First-principles data

MnNiP [Pnma], (010) surface, 3.4 Å film
functional: PET-OMat-S (machine-learned potential)
γ_surf: 1.67 J/m2

w-boron nitride(11-20) slab, 5.1 Å thick
functional: PBE
γ_surf: 2.11 J/m2

GeSc2Se2Te2 [Imm2], (100) surface, 8.4 Å film
functional: PBE
γ_surf: 0.21 J/m2

Y2Sc2Si3(11-20) slab [P-6m2], 9.4 Å thick
functional: PBEsol
γ_surf: 1.13 J/m2

B2 WMo(110) slab, 11.1 Å thick
functional: EAM (force field)
γ_surf: 2.39 J/m2

Co2NiSi6(10-10) slab [P-3m1], 9.8 Å thick
functional: LDA
remark: doubtful: it includes the strain energy of another functional's geometry
γ_surf: 2.22 J/m2

Al6As4SbP(010) slab [Cm], 6.1 Å thick
functional: PET-OMat-S (machine-learned potential)
γ_surf: 0.74 J/m2

Cd2AsCl(11-20) slab [R3m], 6.6 Å thick
functional: PBE+D3(BJ)
remark: doubtful: it includes the strain energy of another functional's geometry
γ_surf: 0.29 J/m2

Cd5SeTe4(11-20) slab [R3m], 4.6 Å thick
functional: r²SCAN
remark: doubtful: it includes the strain energy of another functional's geometry
γ_surf: 0.23 J/m2

copper indium diselenide(11-20) slab [P3m1], 4.1 Å thick
functional: PET-MAD-S 1.6 (machine-learned potential)
γ_surf: 0.31 J/m2

FeTi2S4(001) slab [C2/m], 15.0 Å thick
functional: r²SCAN
remark: doubtful: it includes the strain energy of another functional's geometry
γ_surf: 1.76 J/m2

NiBi2(001) slab [C2/m], 16.4 Å thick
functional: LDA
remark: doubtful: it includes the strain energy of another functional's geometry
γ_surf: 0.51 J/m2